Simulation summary

Crystal, System, Functional, Remark, "Log10 of the reaction probability per collision from the gas (300 °C, if the layer doesn't block it)"
decomposition of adsorbed Mo(CO)₆ to adsorbed Mo(CO)₅ and CO over the molybdenum (110) surface with 9.1 preadsorbed CO per square nanometer, 1.75 nm² cell, harmonic transition-state theory on r2SCAN+rVV10//rev-vdW-DF2, "the same calculation in rev-vdW-DF2 missed its lab check on clean surfaces' barriers; any barrier to entering the layer is left out; may be too fast, as any rise to the separated fragments isn't counted", 0.0